Computed values

crystal & symmetry & method & E_f [eV/atom] \\
\hline
InAl4Sb5 & Imm2 & r²SCAN & -0.26 \\